{"formula": "Zr₂WMoS₈", "sg": "P3m1, trigonal", "case": "neutral S-site vacancy (site 6 of 8), 36 atoms per supercell, pure elements as reference", "xc": "RPBE", "remark": "doubtful: it includes the strain energy of another functional's geometry", "energy of formation [eV]": 1.74}
{"formula": "AgCuBr₂", "sg": "R3m, rhombohedral", "case": "Ag-site Mn, 1 of 7 replaced", "xc": "DFT (PBE)", "a [Å]": 4.175, "unit-cell parameter c [Å]": 21.41, "mean distance between the dopant and its 4 nearest neighbours [Å]": 2.540, "change in cell volume per atom [%]": -0.017}
{"formula": "In3AsSb2", "sg": "P-3m1", "case": "neutral H interstitial, 24-atom cell", "xc": "r²SCAN+rVV10", "density of states within about 0.4 eV of the Fermi energy [states/eV per atom]": 0.398}
{"formula": "SrCd", "case": "(110) film, about 11 Å thick", "xc": "DFT (PBEsol)", "density of states within about 0.2 eV of the Fermi energy [states/eV per atom]": 0.909}
{"formula": "ordered Si₀.₅Sn₀.₅", "sg": "Imm2, orthorhombic", "case": "neutral Si-site vacancy (site 1 of 3), 30-site supercell", "xc": "DFT (r2SCAN)", "mean outward NN displacement Δr around the defect [Å]": -0.198, "largest displacement of a host atom [Å]": 0.398}
{"formula": "WMoB4", "sg": "R3m", "case": "neutral B vacancy (site 3 of 4), 24-atom cell", "xc": "DFT (PBE)", "density of states within about 0.4 eV of the Fermi energy [states/eV per atom]": 0.280}
{"formula": "aluminum nitride(112̄0) surface", "case": "6.3 Å thick", "xc": "AM05", "IP [eV]": 5.91, "measured": "AlN (P63mc): ionisation energy = 9.5 eV (air-exposed epitaxial film, unchanged after sputter and anneal, synchrotron ARUPS)"}
{"formula": "A15 Nb3Pb", "sg": "Pm-3n", "case": "neutral Pb vacancy, 32-atom cell", "xc": "DFT (r2SCAN)", "density of states within about 0.4 eV of the Fermi energy [states/eV per atom]": 1.121}
{"formula": "Si5C3", "sg": "P-43m", "xc": "MEAM (force field)", "mixing energy relative to C and Si in the Fd3̄m structure [meV atom⁻¹]": 50.33}
{"formula": "ordered Sc₀.₇₅In₀.₂₅N", "sg": "Pm3̄m, cubic", "case": "neutral N-site vacancy (next to 6 Sc), 32-site supercell", "xc": "DFT-LDA", "mean outward NN displacement Δr around the defect [Å]": 0.081, "largest displacement of a host atom [Å]": 0.081}
{"formula": "K3TaO8", "sg": "I-42m", "case": "Nb substituting for Ta, 1 in 4", "xc": "DFT (r2SCAN)", "a [Å]": 6.812, "unit-cell parameter c [Å]": 7.763, "mean distance between the dopant and its 8 nearest neighbours [Å]": 2.030, "change in cell volume per atom [%]": -0.036}
{"formula": "NaLiSiH₆(110) surface", "sg": "F4̄3m, cubic", "case": "5.0 Å thick", "xc": "DFT (r2SCAN)", "surface energy γ [J/m²]": 0.42}